Simulation summary

We ran DFT-r2SCAN on cubic Fr₂RbGaF₆ (Fm3̄m) and found that its electrons per atom (filled shells, F 2p) is 5.7 and its band centre from the valence band top (filled shells, F 2p) is -0.81 eV.

We ran r2SCAN+rVV10 on monoclinic La₂YZrAs₄ (P2/m) and found that its electrons per atom (filled shells, La 5d) is 2.0, its electrons per atom (filled shells, La 4f) is 0.2, its band centre from the Fermi level (filled shells, La 4f) is -2.02 eV, its electrons per atom (filled shells, Y 4d) is 2.0, its electrons per atom (filled shells, Zr 4d) is 2.8 and its band centre from the Fermi level (filled shells, Zr 4d) is -2.86 eV.

We ran r2SCAN+U on monoclinic SrMn₆O₁₂ (C2/m) and found that its electrons per atom (filled shells, Mn 3d) is 4.8, its band centre from the valence band top (filled shells, Mn 3d) is -5.00 eV, its electrons per atom (filled shells, O 2p) is 5.0 and its band centre from the valence band top (filled shells, O 2p) is -4.38 eV.

We ran DFT-r2SCAN on tetragonal CaPd₄SnP₂ (P4/mmm) and found that its electrons per atom (filled shells, Pd 4d) is 9.3, its band centre from the Fermi level (filled shells, Pd 4d) is -3.57 eV, its electrons per atom (filled shells, Sn 5s) is 1.5, its band centre from the Fermi level (filled shells, Sn 5s) is -8.00 eV, its electrons per atom (filled shells, Sn 5p) is 2.7 and its band centre from the Fermi level (filled shells, Sn 5p) is -3.68 eV.

When tetragonal MgCuIn₂ (P4mm) is calculated with DFT-r2SCAN, the electrons per atom (filled shells, Cu 3d) is 9.8, the band centre from the Fermi level (filled shells, Cu 3d) is -3.29 eV, the electrons per atom (filled shells, In 5s) is 1.3, the band centre from the Fermi level (filled shells, In 5s) is -5.13 eV, the electrons per atom (filled shells, In 5p) is 2.2 and the band centre from the Fermi level (filled shells, In 5p) is -3.51 eV.

When monoclinic Rb₂CeSc₂Se₆ (C2/m) is calculated with r2SCAN+rVV10, the electrons per atom (filled shells, Rb 4p) is 6.0, the band centre from the valence band top (filled shells, Rb 4p) is -10.50 eV, the electrons per atom (filled shells, Ce 5d) is 2.2, the electrons per atom (filled shells, Ce 4f) is 1.0, the band centre from the valence band top (filled shells, Ce 4f) is -0.64 eV and the electrons per atom (filled shells, Sc 3d) is 1.6.

When rhombohedral Ti₄C₂ON (R3̄m) is calculated with DFT-r2SCAN, the electrons per atom (filled shells, N 2p) is 4.2 and the band centre from the Fermi level (filled shells, N 2p) is -4.94 eV.

When hexagonal SrCu (P6₃/mmc) is calculated with r2SCAN+rVV10, the electrons per atom (filled shells, Cu 3d) is 9.9 and the band centre from the Fermi level (filled shells, Cu 3d) is -3.05 eV.

We ran DFT-r2SCAN on tetragonal LaPd₂PtSi (I4mm) and found that its electrons per atom (filled shells, Pt 5d) is 8.9, its band centre from the Fermi level (filled shells, Pt 5d) is -3.70 eV, its electrons per atom (filled shells, Si 3p) is 2.7 and its band centre from the Fermi level (filled shells, Si 3p) is -3.96 eV.

We ran DFT-r2SCAN on La5AuGa2 (I4/mcm) and found that its electrons per atom (filled shells, Ga 4s) is 1.1, its band centre from the Fermi level (filled shells, Ga 4s) is -5.99 eV, its electrons per atom (filled shells, Ga 4p) is 2.1 and its band centre from the Fermi level (filled shells, Ga 4p) is -1.47 eV.

We ran DFT-r2SCAN on orthorhombic Y₂ZrCo (Pnma) and found that its electrons per atom (filled shells, Y 4d) is 2.1, its band centre from the Fermi level (filled shells, Y 4d) is -1.46 eV, its electrons per atom (filled shells, Zr 4d) is 3.0, its band centre from the Fermi level (filled shells, Zr 4d) is -1.57 eV, its electrons per atom (filled shells, Co 3d) is 7.9 and its band centre from the Fermi level (filled shells, Co 3d) is -1.79 eV.

We ran r2SCAN+rVV10 on CsNaPdAs2 (Cmcm) and found that its electrons per atom (filled shells, As 4p) is 3.9 and its band centre from the valence band top (filled shells, As 4p) is -2.64 eV.

We ran DFT-r2SCAN on tetragonal AuSn₄ (I4₁/a) and found that its electrons per atom (filled shells, Au 5d) is 9.6, its band centre from the Fermi level (filled shells, Au 5d) is -5.29 eV, its electrons per atom (filled shells, Sn 5s) is 1.7, its band centre from the Fermi level (filled shells, Sn 5s) is -6.82 eV, its electrons per atom (filled shells, Sn 5p) is 2.4 and its band centre from the Fermi level (filled shells, Sn 5p) is -3.50 eV.

We ran DFT-r2SCAN on hexagonal ordered Ba₀.₅Sr₀.₅Hg₂ (P6/mmm) and found that its electrons per atom (filled shells, Ba 5p) is 6.0, its band centre from the Fermi level (filled shells, Ba 5p) is -14.34 eV, its electrons per atom (filled shells, Hg 5d) is 10 and its band centre from the Fermi level (filled shells, Hg 5d) is -7.59 eV.

We ran r2SCAN+rVV10 on monoclinic Cs₂Sb₄S₇ (P2₁/c) and found that its electrons per atom (filled shells, Cs 5p) is 6.0, its band centre from the valence band top (filled shells, Cs 5p) is -7.59 eV, its electrons per atom (filled shells, Sb 5s) is 1.8, its band centre from the valence band top (filled shells, Sb 5s) is -8.23 eV, its electrons per atom (filled shells, Sb 5p) is 2.5 and its electrons per atom (filled shells, S 3p) is 4.7.

When cubic Sc₃Ir₄Al₈ (Fm3̄m) is calculated with DFT-r2SCAN, the electrons per atom (filled shells, Sc 3d) is 1.9, the band centre from the Fermi level (filled shells, Sc 3d) is -2.28 eV, the electrons per atom (filled shells, Ir 5d) is 8.2, the band centre from the Fermi level (filled shells, Ir 5d) is -3.30 eV, the electrons per atom (filled shells, Al 3p) is 2.3 and the band centre from the Fermi level (filled shells, Al 3p) is -3.90 eV.

We ran DFT-r2SCAN on trigonal RbInW₂O₈ (P3̄m1) and found that its electrons per atom (filled shells, Rb 4p) is 6.0, its band centre from the valence band top (filled shells, Rb 4p) is -7.88 eV, its electrons per atom (filled shells, In 5s) is 0.4, its band centre from the valence band top (filled shells, In 5s) is -5.56 eV, its electrons per atom (filled shells, In 5p) is 0.7 and its band centre from the valence band top (filled shells, In 5p) is -3.80 eV.

We ran DFT-r2SCAN on monoclinic Sr₃Mg₄In₂ (C2/m) and found that its electrons per atom (filled shells, In 5s) is 1.7, its band centre from the Fermi level (filled shells, In 5s) is -5.24 eV, its electrons per atom (filled shells, In 5p) is 3.7 and its band centre from the Fermi level (filled shells, In 5p) is -1.27 eV.

When orthorhombic BaAu₂SnTe₄ (I222) is calculated with r2SCAN+rVV10, the electrons per atom (filled shells, Ba 5p) is 6.0, the band centre from the valence band top (filled shells, Ba 5p) is -13.93 eV, the electrons per atom (filled shells, Au 5d) is 9.8, the band centre from the valence band top (filled shells, Au 5d) is -3.65 eV, the electrons per atom (filled shells, Sn 5s) is 1.4 and the band centre from the valence band top (filled shells, Sn 5s) is -8.45 eV.

When orthorhombic SrLaMn₂O₆ (Imm2) is calculated with r2SCAN+U, the electrons per atom (filled shells, O 2p) is 5.0 and the band centre from the Fermi level (filled shells, O 2p) is -3.49 eV.

We ran r2SCAN+rVV10 on K2RuCl6 (C2/m) and found that its electrons per atom (filled shells, K 3p) is 6.0, its band centre from the valence band top (filled shells, K 3p) is -12.59 eV, its electrons per atom (filled shells, Ru 4d) is 6.3, its band centre from the valence band top (filled shells, Ru 4d) is -3.49 eV, its electrons per atom (filled shells, Cl 3p) is 5.4 and its band centre from the valence band top (filled shells, Cl 3p) is -2.78 eV.

We ran r2SCAN+rVV10 on triclinic C₁₃H₁₀BrNO₂ (P1̄) and found that its electrons per atom (filled shells, C 2p) is 2.7, its band centre from the valence band top (filled shells, C 2p) is -5.53 eV, its electrons per atom (filled shells, H 1s) is 0.6, its band centre from the valence band top (filled shells, H 1s) is -6.77 eV, its electrons per atom (filled shells, O 2p) is 4.5 and its band centre from the valence band top (filled shells, O 2p) is -5.23 eV.

When Tl6I3ClF2 (C2/m) is calculated with r2SCAN+rVV10, the electrons per atom (filled shells, Cl 3p) is 5.4, the band centre from the valence band top (filled shells, Cl 3p) is -2.86 eV, the electrons per atom (filled shells, F 2p) is 5.6 and the band centre from the valence band top (filled shells, F 2p) is -3.35 eV.

We ran DFT-r2SCAN on monoclinic PdAu₂Sb₄ (C2/m) and found that its electrons per atom (filled shells, Pd 4d) is 9.3, its band centre from the Fermi level (filled shells, Pd 4d) is -3.63 eV, its electrons per atom (filled shells, Au 5d) is 9.6, its band centre from the Fermi level (filled shells, Au 5d) is -5.13 eV, its electrons per atom (filled shells, Sb 5s) is 1.8 and its band centre from the Fermi level (filled shells, Sb 5s) is -9.35 eV.